{"compound": "orthorhombic LiO4PRb2", "space_group": "Cmc21", "system": "at T = 300 K", "method": "DFT (r2SCAN)", "third-order force as a percentage of the second-order force for classical thermal displacements": 16, "Γ_4ph as a percentage of Γ_total for heat-carrying phonons": 20, "percent of lattice heat conduction due to interband phonon tunneling": 19}
{"compound": "triclinic Be8Na5O11Rb", "space_group": "P-1", "system": "at T = 300 K", "method": "DFT (r2SCAN)", "third-order force as a percentage of the second-order force for classical thermal displacements": 16, "Γ_4ph as a percentage of Γ_total for heat-carrying phonons": 17, "percent of lattice heat conduction due to interband phonon tunneling": 55}
{"compound": "tetragonal BaMg2Si2Sr", "space_group": "P4mm", "system": "at T = 300 K", "method": "DFT (r2SCAN)", "third-order force as a percentage of the second-order force for classical thermal displacements": 18, "Γ_4ph as a percentage of Γ_total for heat-carrying phonons": 4, "percent of lattice heat conduction due to interband phonon tunneling": 3}
{"compound": "Zn3BeO4", "space_group": "I-42m", "system": "at 300 K", "method": "DFT (r2SCAN)", "third-order force as a percentage of the second-order force for classical thermal displacements": 19, "Γ_4ph as a percentage of Γ_total for heat-carrying phonons": 6, "percent of lattice heat conduction due to interband phonon tunneling": 1}
{"compound": "L12 AgPt3", "space_group": "Pm-3m", "system": "at T = 600 K", "method": "DFT (r2SCAN)", "third-order force as a percentage of the second-order force for classical thermal displacements": 22, "Γ_4ph as a percentage of Γ_total for heat-carrying phonons": 16, "percent of lattice heat conduction due to interband phonon tunneling": 8}
{"compound": "scheelite-type O4SmV", "system": "at T = 600 K", "method": "DFT (r2SCAN)", "third-order force as a percentage of the second-order force for classical thermal displacements": 20, "Γ_4ph as a percentage of Γ_total for heat-carrying phonons": 7, "percent of lattice heat conduction due to interband phonon tunneling": 14}
{"compound": "monoclinic AgGeO5Sb", "space_group": "C2/c", "system": "at T = 300 K", "method": "DFT (r2SCAN)", "third-order force as a percentage of the second-order force for classical thermal displacements": 15, "Γ_4ph as a percentage of Γ_total for heat-carrying phonons": 16, "percent of lattice heat conduction due to interband phonon tunneling": 14}
{"compound": "rhombohedral AlB2FeO6", "space_group": "R-3", "system": "at T = 300 K", "method": "r2SCAN+U", "third-order force as a percentage of the second-order force for classical thermal displacements": 12, "Γ_4ph as a percentage of Γ_total for heat-carrying phonons": 3, "percent of lattice heat conduction due to interband phonon tunneling": 1}
{"compound": "wolframite-type O4WZn", "system": "at T = 600 K", "method": "DFT (r2SCAN)", "third-order force as a percentage of the second-order force for classical thermal displacements": 20, "Γ_4ph as a percentage of Γ_total for heat-carrying phonons": 15, "percent of lattice heat conduction due to interband phonon tunneling": 23}
{"compound": "orthorhombic CoCrFeO4", "space_group": "Imma", "system": "at T = 300 K", "method": "r2SCAN+U", "third-order force as a percentage of the second-order force for classical thermal displacements": 16, "Γ_4ph as a percentage of Γ_total for heat-carrying phonons": 3, "percent of lattice heat conduction due to interband phonon tunneling": 1}
{"compound": "orthorhombic Ge2LiN3", "space_group": "Cmc21", "system": "at T = 600 K", "method": "DFT (r2SCAN)", "third-order force as a percentage of the second-order force for classical thermal displacements": 19, "Γ_4ph as a percentage of Γ_total for heat-carrying phonons": 6, "percent of lattice heat conduction due to interband phonon tunneling": 1}
{"compound": "tetragonal Bi4Ni4Ti3", "space_group": "I-42m", "system": "at T = 600 K", "method": "DFT (r2SCAN)", "third-order force as a percentage of the second-order force for classical thermal displacements": 22, "Γ_4ph as a percentage of Γ_total for heat-carrying phonons": 8, "percent of lattice heat conduction due to interband phonon tunneling": 3}